OFR2 predicts that hexagonal molybdenum phosphide (Mo₂P₃) [P6̄m2, No. 187] (+0.75% biaxial strain in the (0001) plane) has a volume per atom of 15.6 Å³/atom.
LDA gives tetragonal Co-Ni-Hg compound CoNiHg₂ [P4/mmm, No. 123] (remark: not the ground state; doubtful: it relaxed to a cell whose proportions differ from the given one's by over 8%) a volume per atom of 14.4 Å³/atom.
r²SCAN gives orthorhombic InAl₃P₃Sb [Pmm2, No. 25] a volume per atom of 23.8 Å³/atom.
HSE gives trigonal barium scandium copper silicide (BaScCu₂Si₂) [P3̄m1, No. 164] a volume per atom of 20.2 Å³/atom.
HSE gives tetragonal Pb₅C₄Ge [I4̄m2, No. 119] (+0.5% biaxial strain in the (001) plane) a volume per atom of 20.9 Å³/atom.
GGA-PBEsol gives tetragonal NaBSiS₄ [I4̄, No. 82] a volume per atom of 19.9 Å³/atom.
r²SCAN predicts that Cu2Hg2Ga2TeS5 [P1] has a volume per atom of 22.2 Å³/atom.
PET-MAD-S 1.6 (machine-learned potential) predicts that orthorhombic Ti-Nb-Al compound TiNb₂Al₉ [Fmmm, No. 69] has a volume per atom of 15.7 Å³/atom.
MACE-MPA-0 (machine-learned potential) gives YNaSTe [R3m] a volume per atom of 28.6 Å³/atom.
r²SCAN+SOC predicts that orthorhombic Ir-Au-In compound IrAuIn₂ [Pmmm, No. 47] has a volume per atom of 18.2 Å³/atom.
AM05 gives rhombohedral titanium palladium sulfide (TiPdS₂) [R3̄m, No. 166] a volume per atom of 17.3 Å³/atom.
HSE gives MgNiCuZn [F-43m] a volume per atom of 13.4 Å³/atom.